Computed values

DFT (PBEsol) run on Th2CrSnN2As2 (space group P-4m2) finished: E_form = -0.94 eV/atom
HSE06 hybrid DFT run on ordered Hf0.75Zr0.25O2 (space group Cc) finished: E_form = -3.60 eV/atom
PBE+U run on TlPVO4 (space group C2/c) finished: E_form = -2.29 eV/atom
DFT-LDA run on Bi5GeS5 (space group C2/m) finished: E_form = -0.25 eV/atom
HSE06 hybrid DFT run on PbAg2AlSe4 (space group I222) (remark: doubtful: it includes the strain energy of another functional's geometry) finished: E_form = -0.47 eV/atom
r2SCAN+rVV10 run on NTe (space group P-6m2) finished: E_form = 1.48 eV/atom
HSE06 hybrid DFT run on ordered Mg0.25Cd0.25Hg0.5Se (space group R3m), ordering with R3m symmetry, 10% of pairs unlike finished: E_form = -0.69 eV/atom
GAM run on PtIrNiSi3 (space group Pm) (remark: doubtful: it includes the strain energy of another functional's geometry) finished: E_form = -0.78 eV/atom
r2SCAN-L run on HfRuGe (space group Ima2) (remark: doubtful: it includes the strain energy of another functional's geometry) finished: E_form = -0.74 eV/atom
r2SCAN meta-GGA run on NaLiCrO4 (space group I-4) finished: E_form = -2.03 eV/atom
r2SCAN meta-GGA run on Y4IrNi3 (space group I4/mmm) finished: E_form = -0.49 eV/atom
rev-vdW-DF2 run on Mo2HfSe6 (space group C2/m) finished: E_form = -0.77 eV/atom
r2SCAN+D3(BJ) run on Sn2PtS6 (space group C2/m) finished: E_form = -0.57 eV/atom
MACE-MPA-0 (machine-learned potential) run on CaZn2O3 (space group I-4m2) finished: E_form = -1.98 eV/atom
HSE06 hybrid DFT run on SnSi6C3 (space group R3m) (remark: doubtful: it includes the strain energy of another functional's geometry) finished: E_form = 0.24 eV/atom
r2SCAN meta-GGA run on Y2RuPt3Si4 (space group P-4m2) finished: E_form = -1.17 eV/atom
PET-OMat-S (machine-learned potential) run on WRu8 (space group I4/mmm) finished: E_form = 0.09 eV/atom
DFT-LDA run on Ge4Si3 (space group R3m) (remark: doubtful: it includes the strain energy of another functional's geometry) finished: E_form = 0.02 eV/atom
SOGGA run on NiCu4Ag2In2 (space group C2/m) finished: E_form = 0.01 eV/atom
rSCAN run on ordered Cs0.5K2.5Sb (space group P3m1) (remark: doubtful: it includes the strain energy of another functional's geometry) finished: E_form = -0.51 eV/atom
MS-PBEl run on V2CTe (space group P63/mmc) finished: E_form = -0.29 eV/atom
optPBE-vdW run on Y2Si2O7 (space group Fd-3m) (remark: doubtful: it includes the strain energy of another functional's geometry) finished: E_form = -3.30 eV/atom
SevenNet-l3i5 (machine-learned potential) run on Ti7Mn2 (space group C2/m) finished: E_form = -0.17 eV/atom
DFT (PBEsol) run on SbGaO3 (space group Pm-3m) finished: E_form = -1.24 eV/atom